Calculated properties

With r2SCAN+rVV10, we obtain for Eu(SH)Br in P6₃mc, hexagonal a ⟨q_Bader⟩(Eu) of 1.54 e, a ⟨q_Bader⟩(H) of 0.01 e, a ⟨q_Bader⟩(S) of -0.76 e and a ⟨q_Bader⟩(Br) of -0.79 e.

Calculations on Mg₄Pt in Pbam, orthorhombic with r2SCAN yield an absorptive part of the interband relative permittivity at 0.5 eV of 48, an absorptive part of the interband relative permittivity at 0.75 eV of 35, an absorptive part of the interband relative permittivity at 1 eV of 32, an absorptive part of the interband relative permittivity at 1.25 eV of 25, an absorptive part of the interband relative permittivity at 1.5 eV of 23 and an absorptive part of the interband relative permittivity at 2 eV of 12.

Calculations on BaPd₂P₂ in P4/mmm, tetragonal with r2SCAN yield a CIELAB lightness of 63, a CIELAB a* of 0.00, a yellowness (b*) of -1 and a CIELAB chroma of 1.

With r2SCAN+rVV10, we obtain for LaYBiAs in R3m, rhombohedral an abs. cross section per particle volume (small sphere in water, 400–700 nm) of 11 μm²/μm³ and an abs. cross section per particle volume (small sphere in water, 700–1350 nm) of 5.3 μm²/μm³.